First-principles data

V$_{3}$C (vanadium carbide) (space group Cmcm) was studied in PBEsol, where its volume per atom equals 10.5 Å³ per atom.
Within r2SCAN+rVV10, ZrMnCoGe (space group F-43m) (+1.5% biaxial strain in the (001) plane) is found to have a volume per atom of 13.7 Å³ per atom.
TaRu2Al3 (space group P4mm) was studied in MACE-MPA-0 (machine-learned potential), where its B$_{0}$ equals 192 GPa.
SrPd$_{2}$In intermetallic (space group R$\bar{3}$m) was studied in WC, where its near-Fermi-level density of states (DOS, window half-width ≈ 0.2 eV) equals 0.497 states/eV per atom and its average v$_{F}$ equals 6.752 10⁵ m/s.